We ran RPBE + transition-state theory with a kT/h prefactor on a regular Al-O bond in the near-interface region of Al₂O₃ on the As-terminated (001) surface of In₀.₅Ga₀.₅As (1.0 Å into the amorphous Al2O3 from interface 1, the upper As-terminated (001) face of In0.5Ga0.5As against Al2O3, total charge 0, reaction: Al-O + HCl → Al-Cl + H-O) (remark: one path at one site in one model; the bonds that change differ from those named; an end point may not be fully relaxed; more than one step, with one saddle converged; not checked against measurements) and found that its log10 of the zero-point-corrected reverse rate per second (at 125 °C) is -7.8 and its log10 of the zero-point-corrected reverse rate per second (at 400 °C) is 0.9.
We ran HISS + transition-state theory with a kT/h prefactor on a normally bonded Si-Si pair near the interface between SiO₂ and the (001) face of Si₀.₇₅Ge₀.₂₅ constrained to the Si in-plane lattice parameter (1.5 Å into the Si0.75Ge0.25 from interface 1, total charge 0, reaction: Si-Si + HF → Si-F + H-Si) (remark: one path at one site in one model; more than one step, with one saddle converged; not checked against measurements) and found that its log10 of the zero-point-corrected reverse rate per second (at 125 °C) is -11.2 and its log10 of the zero-point-corrected reverse rate per second (at 400 °C) is -1.1.
When an unsaturated bond on a Ga atom bonded to three N atoms, close to the interface of Si₃N₄ on the polar faces of Al₀.₂₅Ga₀.₇₅N (0.6 Å into the Al0.25Ga0.75N from interface 1, the metal face, (0001), of Al0.25Ga0.75N against Si3N4, total charge 0, reaction: Ga-H → bare Ga + H on a nearby anion) is calculated with HSE06 + transition-state theory with a kT/h prefactor (remark: one path at one site in one model; a route with other bond changes is lower; the products have a lower arrangement; not checked against measurements), the log10 of the zero-point-corrected reverse rate per second (at 125 °C) is 2.7 and the log10 of the zero-point-corrected reverse rate per second (at 400 °C) is 7.1.
We ran r2SCAN + transition-state theory with a kT/h prefactor on an interface-adjacent O vacancy in the Al₂O₃/4H-SiC(0001) heterostructure (3.4 Å into the amorphous Al2O3 from interface 1, the Si face, (0001), of 4H-SiC against Al2O3, total charge +1, reaction: H in the O vacancy → the vacancy + H on a nearby anion) (remark: one path at one site in one model; may include a change elsewhere in the stack; more than one step, with one saddle converged; the products have a lower arrangement; not checked against measurements) and found that its log10 of the zero-point-corrected reverse rate per second (at 125 °C) is -0.3 and its log10 of the zero-point-corrected reverse rate per second (at 400 °C) is 5.3.